{"formula": "okayamalite (Ca₂B₂SiO₇)", "case": "(100) face, 10.6 Å slab", "xc": "r²SCAN+D4", "E_vac − E_CBM [eV]": 0.9}